Relaxed structures from a DFT study of SiH2Cl adsorbed on Si-terminated Mo3Si(110) precovered with 3.0 CO per nm²

They can include metastable forms and reference structures, such as a clean host or a free molecule. Learned potentials proposed many of the starting structures, and made any amorphous part.

A slab (C4ClH2Mo48O4Si25), relaxed in rev-vdW-DF2 with the first 32 atoms held:
84
Lattice="11.9807 0 0 -3.9936 11.2955 0 0 0 22.5" pbc="T T F"
Si 5.99 0 6
Si 9.984 1.412 6
Si 1.997 2.824 6
Si 5.99 4.236 6
Si -1.997 5.648 6
Si 1.997 7.06 6
Si 5.99 8.472 6
Si -1.997 9.884 6
Mo 0.499 0.706 6.865
Mo 3.494 0.706 6.865
Mo -0.499 3.53 6.865
Mo 8.486 3.53 6.865
Mo 4.493 6.354 6.865
Mo 7.488 6.354 6.865
Mo 0.499 9.178 6.865
Mo 3.494 9.178 6.865
Mo 7.987 0.706 7.729
Mo 5.99 2.118 7.729
Mo 3.994 3.53 7.729
Mo 1.997 4.942 7.729
Mo 0 6.354 7.729
Mo -1.997 7.766 7.729
Mo 7.987 9.178 7.729
Mo 5.99 10.589 7.729
Mo 1.498 2.118 8.594
Mo 10.483 2.118 8.594
Mo 6.489 4.942 8.594
Mo 9.485 4.942 8.594
Mo 2.496 7.766 8.594
Mo 5.491 7.766 8.594
Mo -1.498 10.589 8.594
Mo 1.498 10.589 8.594
Si 0 0.001 9.444
Si 3.998 1.404 9.433
Si 7.991 2.819 9.43
Si -0.001 4.233 9.43
Si 3.994 5.649 9.428
Si 7.982 7.063 9.43
Si -0.004 8.481 9.434
Si 3.997 9.88 9.442
Mo 9.431 0.628 10.32
Mo 6.543 0.777 10.318
Mo 5.469 3.42 10.307
Mo 2.585 3.59 10.315
Mo 1.409 6.292 10.314
Mo -1.476 6.464 10.305
Mo -2.554 9.11 10.323
Mo 6.563 9.252 10.319
Mo 9.995 3.557 11.13
Mo 7.987 4.941 11.142
Mo 5.979 6.325 11.134
Mo 3.981 7.763 11.145
Mo 1.993 0.699 11.164
Mo 0.013 2.117 11.151
Mo 1.998 9.186 11.161
Mo 0.001 10.592 11.16
Mo 0.448 4.857 12.079
Mo 3.546 5.026 12.079
Mo 4.402 1.962 12.248
Mo 7.595 2.261 12.237
Mo 8.372 7.619 12.241
Mo -0.409 7.918 12.249
Mo 4.46 10.456 12.193
Mo 7.519 10.697 12.271
Si 9.958 1.424 12.642
Si 6.006 8.454 12.643
Si 6.088 0.063 12.695
Si 2.034 2.896 12.687
Si 5.909 4.159 12.666
Si -1.916 5.72 12.661
Si 1.961 6.987 12.684
Si -2.082 9.816 12.688
H 7.371 10.589 14.114
C 4.375 1.972 14.276
C 7.585 2.3 14.264
C 8.449 7.559 14.265
C -0.343 7.892 14.277
Si 5.698 10.626 14.371
H 9.702 0.468 15.345
O 4.344 1.95 15.43
O 7.585 2.356 15.418
O 8.502 7.492 15.415
O -0.293 7.91 15.431
Cl 5.625 8.972 15.708

A slab (C4ClH2Mo48O4Si25), relaxed in rev-vdW-DF2 with the first 32 atoms held:
84
Lattice="11.9807 0 0 -3.9936 11.2955 0 0 0 22.5" pbc="T T F"
Si 5.99 0 6
Si 9.984 1.412 6
Si 1.997 2.824 6
Si 5.99 4.236 6
Si -1.997 5.648 6
Si 1.997 7.06 6
Si 5.99 8.472 6
Si -1.997 9.884 6
Mo 0.499 0.706 6.865
Mo 3.494 0.706 6.865
Mo -0.499 3.53 6.865
Mo 8.486 3.53 6.865
Mo 4.493 6.354 6.865
Mo 7.488 6.354 6.865
Mo 0.499 9.178 6.865
Mo 3.494 9.178 6.865
Mo 7.987 0.706 7.729
Mo 5.99 2.118 7.729
Mo 3.994 3.53 7.729
Mo 1.997 4.942 7.729
Mo 0 6.354 7.729
Mo -1.997 7.766 7.729
Mo 7.987 9.178 7.729
Mo 5.99 10.589 7.729
Mo 1.498 2.118 8.594
Mo 10.483 2.118 8.594
Mo 6.489 4.942 8.594
Mo 9.485 4.942 8.594
Mo 2.496 7.766 8.594
Mo 5.491 7.766 8.594
Mo -1.498 10.589 8.594
Mo 1.498 10.589 8.594
Si 3.997 1.403 9.421
Si 7.989 2.822 9.44
Si -0.01 4.224 9.429
Si 3.99 5.63 9.433
Si 7.98 7.063 9.431
Si 0 8.48 9.431
Si 3.992 9.874 9.436
Si -0.001 0.016 9.452
Mo 9.444 0.62 10.306
Mo 6.581 0.752 10.308
Mo 5.45 3.446 10.32
Mo 2.545 3.607 10.33
Mo 1.455 6.257 10.316
Mo -1.471 6.461 10.313
Mo -2.6 9.128 10.308
Mo 6.524 9.245 10.299
Mo 2.025 0.705 11.109
Mo 7.988 4.955 11.149
Mo 0.013 10.577 11.147
Mo 0.006 2.138 11.175
Mo 9.985 3.55 11.151
Mo 5.985 6.351 11.157
Mo 3.987 7.741 11.152
Mo 2 9.157 11.157
Mo 4.433 1.999 12.028
Mo 0.429 4.891 12.072
Mo -0.432 7.846 12.072
Mo 7.591 10.757 12.22
Mo 7.554 2.256 12.265
Mo 3.597 5.068 12.296
Mo 8.388 7.655 12.274
Mo 4.412 10.45 12.256
Si 9.877 1.355 12.646
Si -2.03 9.781 12.648
Si 6.04 0.077 12.667
Si 2.087 2.916 12.697
Si 5.959 4.195 12.68
Si -1.954 5.712 12.688
Si 1.945 7.002 12.693
Si 6.037 8.539 12.665
Si 0.623 1.057 13.799
H 7.615 10.794 13.998
C 7.485 2.252 14.291
C 3.532 5.016 14.323
C 8.471 7.738 14.298
C 4.498 10.456 14.279
H 1.757 0.731 14.713
Cl -0.608 2.164 15.158
O 7.477 2.263 15.445
O 4.537 10.458 15.434
O 3.508 5.007 15.477
O 8.503 7.773 15.452

A slab (C4ClH2Mo48O4Si25), relaxed in rev-vdW-DF2 with the first 32 atoms held:
84
Lattice="11.9807 0 0 -3.9936 11.2955 0 0 0 22.5" pbc="T T F"
Si 5.99 0 6
Si 9.984 1.412 6
Si 1.997 2.824 6
Si 5.99 4.236 6
Si -1.997 5.648 6
Si 1.997 7.06 6
Si 5.99 8.472 6
Si -1.997 9.884 6
Mo 0.499 0.706 6.865
Mo 3.494 0.706 6.865
Mo -0.499 3.53 6.865
Mo 8.486 3.53 6.865
Mo 4.493 6.354 6.865
Mo 7.488 6.354 6.865
Mo 0.499 9.178 6.865
Mo 3.494 9.178 6.865
Mo 7.987 0.706 7.729
Mo 5.99 2.118 7.729
Mo 3.994 3.53 7.729
Mo 1.997 4.942 7.729
Mo 0 6.354 7.729
Mo -1.997 7.766 7.729
Mo 7.987 9.178 7.729
Mo 5.99 10.589 7.729
Mo 1.498 2.118 8.594
Mo 10.483 2.118 8.594
Mo 6.489 4.942 8.594
Mo 9.485 4.942 8.594
Mo 2.496 7.766 8.594
Mo 5.491 7.766 8.594
Mo -1.498 10.589 8.594
Mo 1.498 10.589 8.594
Si 0.006 0.003 9.424
Si 3.99 1.411 9.445
Si 7.986 2.829 9.431
Si 0.005 4.239 9.438
Si 3.993 5.651 9.422
Si 7.992 7.063 9.437
Si 0.008 8.482 9.439
Si 3.997 9.883 9.437
Mo 9.46 0.602 10.313
Mo 6.54 0.788 10.319
Mo 5.397 3.473 10.308
Mo 2.542 3.597 10.319
Mo 1.482 6.255 10.314
Mo -1.438 6.437 10.316
Mo -2.582 9.121 10.317
Mo 6.566 9.255 10.317
Mo -0.003 2.105 11.148
Mo 9.99 3.539 11.128
Mo 7.983 4.943 11.147
Mo 5.994 6.349 11.131
Mo 4.004 7.785 11.142
Mo 1.984 0.694 11.168
Mo 2.011 9.194 11.165
Mo 0 10.597 11.156
Mo -0.421 7.888 12.045
Mo 7.559 2.22 12.057
Mo 3.6 5.091 12.222
Mo 4.467 10.474 12.211
Mo 7.525 10.708 12.25
Mo 4.407 1.976 12.262
Mo 0.405 4.824 12.272
Mo 8.404 7.634 12.279
Si 6.079 0.056 12.709
Si 9.925 1.425 12.652
Si 2.042 2.893 12.671
Si 5.95 4.146 12.663
Si -1.959 5.694 12.666
Si 1.931 7.004 12.666
Si 6.026 8.466 12.653
Si -2.057 9.8 12.686
H 7.377 10.626 14.102
C 3.647 5.137 14.25
C 4.533 1.976 14.286
C 0.403 4.932 14.296
C 8.581 7.667 14.298
Si 5.707 10.638 14.384
H 9.719 0.47 15.368
O 4.573 1.968 15.44
O 3.686 5.179 15.403
O 8.68 7.66 15.448
O 0.395 4.966 15.45
Cl 5.661 8.961 15.702

A slab (C4ClH2Mo48O4Si25), relaxed in rev-vdW-DF2 with the first 32 atoms held:
84
Lattice="11.9807 0 0 -3.9936 11.2955 0 0 0 22.5" pbc="T T F"
Si 5.99 0 6
Si 9.984 1.412 6
Si 1.997 2.824 6
Si 5.99 4.236 6
Si -1.997 5.648 6
Si 1.997 7.06 6
Si 5.99 8.472 6
Si -1.997 9.884 6
Mo 0.499 0.706 6.865
Mo 3.494 0.706 6.865
Mo -0.499 3.53 6.865
Mo 8.486 3.53 6.865
Mo 4.493 6.354 6.865
Mo 7.488 6.354 6.865
Mo 0.499 9.178 6.865
Mo 3.494 9.178 6.865
Mo 7.987 0.706 7.729
Mo 5.99 2.118 7.729
Mo 3.994 3.53 7.729
Mo 1.997 4.942 7.729
Mo 0 6.354 7.729
Mo -1.997 7.766 7.729
Mo 7.987 9.178 7.729
Mo 5.99 10.589 7.729
Mo 1.498 2.118 8.594
Mo 10.483 2.118 8.594
Mo 6.489 4.942 8.594
Mo 9.485 4.942 8.594
Mo 2.496 7.766 8.594
Mo 5.491 7.766 8.594
Mo -1.498 10.589 8.594
Mo 1.498 10.589 8.594
Si 3.995 1.405 9.42
Si 7.994 2.828 9.43
Si -0.012 4.225 9.431
Si 3.975 5.64 9.434
Si 7.98 7.055 9.434
Si -0.004 8.474 9.438
Si 4 9.876 9.433
Si 0.011 0.007 9.452
Mo 9.472 0.588 10.299
Mo 6.583 0.765 10.31
Mo 5.408 3.463 10.312
Mo 2.541 3.609 10.331
Mo 1.426 6.29 10.323
Mo -1.481 6.455 10.311
Mo -2.562 9.11 10.314
Mo 6.542 9.233 10.301
Mo 2.036 0.704 11.114
Mo 9.975 3.529 11.145
Mo 0.01 2.124 11.171
Mo 7.967 4.936 11.154
Mo 5.97 6.341 11.151
Mo 3.992 7.758 11.158
Mo 2.011 9.182 11.152
Mo 0.029 10.592 11.153
Mo 0.406 4.855 12.032
Mo 4.458 2.031 12.065
Mo 7.531 2.215 12.064
Mo 7.607 10.748 12.225
Mo 3.572 5.084 12.296
Mo 8.377 7.643 12.252
Mo -0.401 7.878 12.273
Mo 4.422 10.465 12.282
Si 9.863 1.347 12.638
Si -2.025 9.794 12.649
Si 6.04 0.068 12.69
Si 2.084 2.919 12.697
Si 5.946 4.17 12.689
Si -1.949 5.714 12.665
Si 1.964 7.021 12.683
Si 6.036 8.54 12.666
Si 0.616 1.067 13.805
H 7.633 10.788 14.004
C 3.527 5.011 14.322
C 8.354 7.727 14.274
C -0.376 7.758 14.295
C 4.492 10.578 14.305
H 1.762 0.736 14.704
Cl -0.589 2.169 15.181
O -0.359 7.719 15.45
O 8.341 7.763 15.428
O 3.518 4.988 15.477
O 4.531 10.63 15.458

A slab (C4ClH2Mo48O4Si25), relaxed in rev-vdW-DF2 with the first 32 atoms held:
84
Lattice="11.9807 0 0 -3.9936 11.2955 0 0 0 22.5" pbc="T T F"
Si 5.99 0 6
Si 9.984 1.412 6
Si 1.997 2.824 6
Si 5.99 4.236 6
Si -1.997 5.648 6
Si 1.997 7.06 6
Si 5.99 8.472 6
Si -1.997 9.884 6
Mo 0.499 0.706 6.865
Mo 3.494 0.706 6.865
Mo -0.499 3.53 6.865
Mo 8.486 3.53 6.865
Mo 4.493 6.354 6.865
Mo 7.488 6.354 6.865
Mo 0.499 9.178 6.865
Mo 3.494 9.178 6.865
Mo 7.987 0.706 7.729
Mo 5.99 2.118 7.729
Mo 3.994 3.53 7.729
Mo 1.997 4.942 7.729
Mo 0 6.354 7.729
Mo -1.997 7.766 7.729
Mo 7.987 9.178 7.729
Mo 5.99 10.589 7.729
Mo 1.498 2.118 8.594
Mo 10.483 2.118 8.594
Mo 6.489 4.942 8.594
Mo 9.485 4.942 8.594
Mo 2.496 7.766 8.594
Mo 5.491 7.766 8.594
Mo -1.498 10.589 8.594
Mo 1.498 10.589 8.594
Si 3.989 1.411 9.444
Si 7.984 2.829 9.43
Si 0.006 4.229 9.43
Si 3.987 5.652 9.43
Si 7.99 7.053 9.43
Si 0.005 8.474 9.444
Si 3.989 9.885 9.427
Si -3.983 11.293 9.43
Mo 9.454 0.606 10.312
Mo 6.538 0.791 10.322
Mo 5.395 3.474 10.31
Mo 2.538 3.604 10.321
Mo 1.456 6.281 10.321
Mo -1.4 6.409 10.308
Mo -2.546 9.097 10.325
Mo 6.541 9.282 10.303
Mo -0.006 2.09 11.146
Mo 9.988 3.53 11.127
Mo 7.988 4.94 11.147
Mo 5.987 6.352 11.126
Mo 4 7.793 11.142
Mo 1.986 0.687 11.174
Mo 2.005 9.2 11.171
Mo 0.002 10.593 11.163
Mo 7.563 2.223 12.052
Mo 8.404 7.658 12.05
Mo 0.403 4.791 12.234
Mo 3.595 5.096 12.232
Mo 4.465 10.477 12.213
Mo 4.412 1.98 12.272
Mo -0.423 7.901 12.274
Mo 7.52 10.678 12.274
Si 6.04 8.467 12.64
Si 6.074 0.053 12.715
Si 9.926 1.411 12.659
Si 2.048 2.882 12.667
Si 5.948 4.149 12.659
Si -1.955 5.731 12.657
Si 1.945 7.004 12.665
Si -2.068 9.826 12.705
H 7.382 10.607 14.116
C 4.561 1.982 14.293
C 0.397 4.782 14.259
C 3.633 5.125 14.261
C -0.556 7.892 14.298
Si 5.715 10.585 14.389
H 9.698 0.376 15.417
O 4.613 1.976 15.448
O 0.381 4.765 15.414
O 3.666 5.154 15.414
O -0.603 7.896 15.451
Cl 5.773 8.843 15.641

A slab (C4Mo48O4Si24), relaxed in rev-vdW-DF2 with the first 32 atoms held:
80
Lattice="11.9807 0 0 -3.9936 11.2955 0 0 0 22.5" pbc="T T F"
Si 5.99 0 6
Si 9.984 1.412 6
Si 1.997 2.824 6
Si 5.99 4.236 6
Si -1.997 5.648 6
Si 1.997 7.06 6
Si 5.99 8.472 6
Si -1.997 9.884 6
Mo 0.499 0.706 6.865
Mo 3.494 0.706 6.865
Mo -0.499 3.53 6.865
Mo 8.486 3.53 6.865
Mo 4.493 6.354 6.865
Mo 7.488 6.354 6.865
Mo 0.499 9.178 6.865
Mo 3.494 9.178 6.865
Mo 7.987 0.706 7.729
Mo 5.99 2.118 7.729
Mo 3.994 3.53 7.729
Mo 1.997 4.942 7.729
Mo 0 6.354 7.729
Mo -1.997 7.766 7.729
Mo 7.987 9.178 7.729
Mo 5.99 10.589 7.729
Mo 1.498 2.118 8.594
Mo 10.483 2.118 8.594
Mo 6.489 4.942 8.594
Mo 9.485 4.942 8.594
Mo 2.496 7.766 8.594
Mo 5.491 7.766 8.594
Mo -1.498 10.589 8.594
Mo 1.498 10.589 8.594
Si 0.004 0.006 9.441
Si 3.992 1.408 9.429
Si 7.989 2.828 9.429
Si -0.004 4.23 9.441
Si 3.998 5.654 9.441
Si 7.985 7.056 9.429
Si 0.002 8.475 9.429
Si 3.989 9.878 9.441
Mo 9.398 0.644 10.316
Mo 6.516 0.804 10.311
Mo 5.465 3.432 10.311
Mo 2.583 3.592 10.316
Mo 1.411 6.292 10.316
Mo -1.472 6.452 10.311
Mo -2.522 9.079 10.311
Mo 6.576 9.24 10.315
Mo 1.996 0.7 11.152
Mo 0 2.118 11.154
Mo 9.985 3.537 11.153
Mo 7.987 4.942 11.151
Mo 5.99 6.348 11.152
Mo 3.994 7.766 11.154
Mo 1.998 9.184 11.153
Mo 0 10.59 11.15
Mo 0.447 4.856 12.082
Mo 3.546 5.028 12.082
Mo 4.441 10.504 12.083
Mo 7.54 10.676 12.081
Mo 4.394 1.977 12.241
Mo 7.587 2.259 12.241
Mo 8.388 7.626 12.242
Mo -0.4 7.907 12.241
Si 6.067 0.068 12.671
Si 9.953 1.34 12.684
Si 2.028 2.896 12.684
Si 5.914 4.168 12.672
Si -1.921 5.716 12.672
Si 1.966 6.988 12.684
Si 6.021 8.544 12.684
Si -2.073 9.817 12.671
C 4.357 1.991 14.269
C 7.624 2.243 14.268
C 8.35 7.657 14.268
C -0.362 7.889 14.269
O 4.329 1.97 15.423
O 7.651 2.264 15.423
O 8.324 7.646 15.423
O -0.334 7.908 15.423
